tetragonal NiRuAl₃ (I4mm); HSE12s+SOC; density of electronic states g(E) within roughly 0.4 eV on either side of the Fermi level 0.221 states/eV per atom